Computed values

IrSi on top of CdS (000-1) was studied in r2SCAN with HSE06 band edges (remark: this method failed a lab check: a barrier's change between two contacts on one III–V crystal; this method failed a lab check: a barrier's change between two nitrides or other such compounds on Si or Ge), where its n-type Schottky barrier height equals 0.33 eV and its p-type Schottky barrier height equals 1.83 eV.
Ni2Si on top of GaAs (110) was studied in r2SCAN with HSE06 band edges (remark: this method failed a lab check: a barrier's change between two contacts on one III–V crystal; this method failed a lab check: a barrier's change between two nitrides or other such compounds on Si or Ge), where its n-type Schottky barrier height equals 0.57 eV and its p-type Schottky barrier height equals 0.65 eV.
RhTe on top of 6H-SiC (0001) was studied in r2SCAN with HSE06 band edges (remark: this method failed its lab check), where its n-type Schottky barrier height equals 1.41 eV and its p-type Schottky barrier height equals 1.50 eV.
Within r2SCAN with HSE06 band edges, Pt2Si on top of Si (110), with segregated Al (remark: this method failed its lab check) is found to have an n-type Schottky barrier height of 0.70 eV and a p-type Schottky barrier height of 0.42 eV.
Within r2SCAN+rVV10 with HSE06 band edges, orthorhombic GeSe (100) with a cubic ScAl3 (111) overlayer (remark: this method failed a lab check: a barrier's change between two metals on one substrate) is found to have an n-type Schottky barrier height of 0.56 eV and a p-type Schottky barrier height of 0.77 eV.
Co2Si on top of Si (111), with segregated Se was studied in r2SCAN with HSE06 band edges (remark: this method failed its lab check), where its n-type Schottky barrier height equals 0.08 eV and its p-type Schottky barrier height equals 1.03 eV.
Within r2SCAN with HSE06 band edges, Ta3B4 on top of AlGaN2 (10-10) (remark: this method failed its lab check) is found to have an n-type Schottky barrier height of 1.71 eV and a p-type Schottky barrier height of 2.47 eV.
P4/mmm TiAl(110) on F-43m HoAuSn(110) was studied in r2SCAN+rVV10 with HSE06 band edges (remark: this method failed a lab check: a barrier's change between two metals on one substrate; 4f levels left out), where its n-type Schottky barrier height equals 0.08 eV and its p-type Schottky barrier height equals -0.04 eV.
V2C on top of O-terminated diamond (111) was studied in r2SCAN with HSE06 band edges (remark: this method failed its lab check), where its n-type Schottky barrier height equals 3.54 eV and its p-type Schottky barrier height equals 1.76 eV.
Within r2SCAN with HSE06 band edges, AuAl2 on top of GaP (001) (remark: this method failed a lab check: a barrier's change between two contacts on one III–V crystal; this method failed a lab check: a barrier's change between two nitrides or other such compounds on Si or Ge) is found to have an n-type Schottky barrier height of 1.20 eV and a p-type Schottky barrier height of 1.04 eV.
Within r2SCAN with hybrid band edges, amorphous Si0.7Ga0.3O1.13N0.48 on GaN (remark: a learned potential made the glass; this method failed a lab check: barrier for electrons) is found to have a conduction band offset (insulator minus the semiconductor) of 2.335 eV.
Within r2SCAN with HSE06 band edges, V2AlC on top of CdTe (001) (remark: this method failed its lab check) is found to have an n-type Schottky barrier height of 0.83 eV and a p-type Schottky barrier height of 0.42 eV.